DFT results

When CH3COOH(ads) on clean W(110) (coverage 0.88 × 10¹⁴ cm⁻², molecular state) is calculated with rev-vdW-DF2 (remark: the same calculation in r2SCAN+rVV10 missed its lab check; at best metastable, as a reacted form is lower in r2SCAN+rVV10), the binding energy to the surface (negative if bound) is -1.84 eV.